First-principles data

| Crystal | Symmetry | System | Functional | Result |
|---|---|---|---|---|
| Sr2TeCl2 | R-3m | on the lattice of Sr2TeBr2 | r2SCAN+D3(BJ) | Hill-averaged shear modulus GH 5.44 GPa; modulus of elasticity (Hill average) 12.44 GPa; elastic constant C11 41.15 GPa; elastic constant C12 8.11 GPa; elastic constant C13 -0.71 GPa |
| Pd4Ni3Ga | I4/mmm | - | MACE-MPA-0 (machine-learned potential) | Hill-averaged shear modulus GH 65.13 GPa; modulus of elasticity (Hill average) 172.8 GPa; elastic constant C11 227.4 GPa; elastic constant C12 121.9 GPa; elastic constant C13 146.2 GPa; elastic constant C33 208.9 GPa |